Simulation summary

| formula | system | functional | remark | result |
|---|---|---|---|---|
| Mo in place of one Ti atom 1.3 Å below the Si-terminated C49-TiSi2(021) surface | axes a < c < b | BEEF-vdW on rescaled rev-vdW-DF2 geometries | the same calculation in rev-vdW-DF2 missed its lab check on pure metals; the real surface would probably be partly covered by its own adatoms | substitution energy (Mo taken from solid Mo, Ti returned to solid Ti) 0.75 eV; segregation energy (from the like site 4.5 Å deep, negative if this site is favored) -0.19 eV |
| 4H-SiC | S substituting for C complexed with interstitial C, C(h) site, total magnetization 0 μ_B (q = +2) and 1 μ_B (q = +1) | DD-r²SCAN + one-dimensional multiphonon theory with HSE06 coupling | it has rearranged away from the named sites; the pair isn't bound at some charges; the carrier changes its orbital on the way; such values missed their lab check badly, and real capture can be far faster | direct multiphonon capture cross-section at 300 K (hole capture at charge +1) 5.7e-20 cm² |
| SiHCl3 adsorbed on bare Ta(110) | coverage 0.81 per nm², intact | rev-vdW-DF2 | at best metastable, as a reacted form is lower in r2SCAN+rVV10 | shortest bond from adsorbate Cl to surface Ta 3.12 Å |
| reaction Ni(dmap)* → Ni* + dmap* on Ni/Si-terminated NiSi(010) (axes b < a < c) | dmap: 1-dimethylamino-2-propoxide | optB88-vdW//rev-vdW-DF2 | this method puts whole depositions too far uphill | reaction energy (each species adsorbed separately) 0.26 eV |